DFT results

compound & system & functional & remark & electron affinity (EA) [eV] \\
\hline
WSSe & nanosheet, two stacked monolayers, same orientation, selenium over hollow sites & vdW-DF & doubtful & 5.18 \\
tin disulfide & nanosheet & HSE06 & - & 4.95 \\
WSeTe & sheet, two layers, parallel, Te over Se & HSE06@PBE & doubtful & 4.11 \\
SnBiSbTe$_4$ & nanosheet, bilayer, parallel stacking, Te above subsurface Te & PW91 & doubtful & 4.16 \\
InGaSSe & nanosheet, 2L, θ = 180°, Se atop Ga & PBE+D3(BJ) & - & 4.67 \\
SnZnTe$_2$ & nanosheet, two stacked monolayers, same orientation, tellurium over hollow sites & PBEsol+D3 & doubtful & 5.36 \\
bismuth sulfide & nanosheet & r²SCAN+D3(BJ) & - & 5.19 \\
InGaSe$_2$ & nanosheet, 2L, θ = 180°, Se atop In & r²SCAN+rVV10 & doubtful & 4.67 \\
InTe & sheet, two layers, turned 180°, Te over Te & LDA & - & 4.11 \\
GeScSbSe4 & sheet, two layers, parallel, Se over Se & LDA & - & 5.11 \\
CdInAlS4 & sheet, two layers, parallel, S over a deeper S & RPBE+D3 & doubtful & 3.98 \\
cadmium iodide & nanosheet & LDA & - & 3.91 \\
Ga$_2$SeS & nanosheet, parallel-stacked bilayer, S on top of Ga & PBE+D3+SOC & doubtful & 3.73 \\
indium monosulfide & nanosheet, 180°-twisted bilayer, S-on-S stacking & PBEsol+D3 & - & 4.91 \\
BiSbSeTe$_2$ & nanosheet, 2L, θ = 180°, Te atop Sb & r²SCAN+rVV10 & doubtful & 4.42 \\
tungsten disulfide & nanosheet, 2L, θ = 180°, S atop W & HSE06@PBE & - & 3.59 \\
gallium selenide & nanosheet, bilayer, 180° twist, Se above a hollow site & HSE06 & - & 3.57 \\
ScGaS3 & sheet & SCAN & doubtful & 3.76 \\
GeBrI & nanosheet, parallel-stacked bilayer, I on top of Ge & rev-vdW-DF2 & doubtful & 4.69 \\
ScSbSe$_2$Te & nanosheet & HSE06 & doubtful & 3.90 \\
zirconium disulfide & nanosheet, parallel bilayer, S-on-S stacking & PBE+D3(BJ) & - & 5.40 \\
PtS2 & sheet, two layers, turned 180°, S over a deeper S & r2SCAN & doubtful & 4.74 \\
InSbSe$_2$Te & nanosheet & PBE+D4+SOC & doubtful & 4.98 \\
PbBi$_2$Te$_4$ & nanosheet & rev-vdW-DF2 & - & 4.54 \\
GeBiSbTe4 & sheet, two layers, parallel, Te over Te & r²SCAN+rVV10 & doubtful & 5.31 \\
AsSbSe$_2$Te & nanosheet, 2L, θ = 180°, Se atop Te & PBE+D3(BJ) & doubtful: the k-points may have missed a band edge, or a crossing of bands & 4.72 \\
InGaTe$_2$ & nanosheet, parallel bilayer, Te-on-Te stacking & PBEsol+D4 & doubtful & 3.94 \\
ZrSSe & nanosheet, 180°-twisted bilayer, S-on-S stacking & PBE+D3(BJ) & - & 5.22 \\
InGaS2 & sheet & PBE+rVV10L & doubtful & 4.62 \\
tungsten dioxide & nanosheet, 2L, θ = 180°, O atop W & rev-vdW-DF2 & - & 5.27 \\
Bi2Se3 & sheet, two layers, turned 180°, Se over Se & PBE+D3 & - & 5.09 \\
Bi2SeTe2 & sheet, two layers, turned 180°, Te over Se & PBE+D3(BJ) & doubtful & 5.13 \\